Simulation summary

Within r2SCAN+rVV10, an inhibitor layer of ethanol (bound by EtOH + OH* → C2H5O* + H2O) on amorphous Al<sub>2</sub>O<sub>3</sub> with 7.2 OH/nm² (A = 1.11 nm², θ = 0.9 molecules nm⁻²) (remark: one patch of a glass that a learned potential made; the slab has a lower form) is found to have a mean surface-adsorbate O-Al bond length of 1.86 Å, an average Bader partial charge of the largest surface-bound fragment of a molecule of -0.87 e and a Δμ per cell vs. the uninhibited surface (positive for positive end outward) of 0.06 e Å.